Simulation summary

r2SCAN with spin–orbit coupling gives tetragonal YAsOSe2 in P4/nmm (remark: The undoped crystal's own electrons and holes change the coefficient by 10 μV/K or more up to 10¹⁸ per cm³ at 300 K, up to 10¹⁹ at 600 K and up to 10²⁰ at 900 K, and the second set's often at heavier doping and lower temperature too. Those values, of which some even have their sign reversed, hang on the gap, and on giving electrons and holes the same relaxation time. r2SCAN usually makes a gap too narrow) a number density of carriers of each sign without doping at 300 K of 1.3e+18 cm⁻³, a number density of carriers of each sign without doping at 600 K of 1.4e+19 cm⁻³ and a number density of carriers of each sign without doping at 900 K of 4.4e+19 cm⁻³.

DFT-r2SCAN gives monoclinic sodium acid sulfate (NaHSO4) in P2_1/c an electronic part of the relative permittivity (εel) of 2.18, an ionic dielectric constant of 2.54, an optical index n of 1.48, an optical anisotropy Δn of 0.032, a reflectance in the transparent region below the gap of 0.037 and a high-frequency polarizability α∞ of 5.55 Å³ per formula unit. In experiments on NaHSO4 (triclinic, P-1), the refractive index is 1.459 (at 589 nm, single value).